Calculated properties

c-[CCH2CH2CHCHCH2CHCH]* + O* → c-[CCCH2CH2CHCHCH2CH]* + OH* on Rh(211) was studied in r2SCAN+rVV10//rev-vdW-DF2 (remark: the same calculation in rev-vdW-DF2 missed its lab check; the slab's lower magnetic state isn't used), where its activation energy relative to the separately adsorbed reactants equals 1.13 eV. Within ωB97M-V//ωB97X-D3(BJ), gaseous Ni(vtms)(CO) (name: carbonyl(vinyltrimethylsilane)nickel) (remark: not checked against measurements) is found to have an adiabatic electron affinity of 0.61 eV. Within HSE06 + Boltzmann transport with a constant mean free path, C40 TaSi2 (DFT-r2SCAN optimised crystal structure) (remark: not checked against measurements) is found to have an orbital magnetoresistance with the field perpendicular to the current (three-axis average, field × mean free path = 100 T nm) of 0.69 %, an orbital magnetoresistance with the field perpendicular to the current (three-axis average, field × mean free path = 1000 T nm) of 26 %, an orbital magnetoresistance with field parallel to current (average of three axes, B times mean free path = 100 T nm) of 0.47 % and an orbital magnetoresistance with field parallel to current (average of three axes, B times mean free path = 1000 T nm) of 17 %. Within PBE0-D3(BJ)/SMD//B3LYP-D4, Si–O bond cleavage in SiF3-OSiH3 (a cluster model of SiO2) by HF in aqueous solution (microsolvated by 3 extra waters, 1 mol/L etchant, associative route) (remark: this method missed its lab check) is found to have a largest free energy barrier at 25 °C measured from the reactants or any preceding minimum of 37.6 kJ mol⁻¹ and a common logarithm of the transition-state theory (TST) rate per bond per second in 1 molar etchant at 25 °C of 6.2.